Computed values

- AuAcSbH [P3m1]: r2SCAN effective mass of electrons 0.31 m_e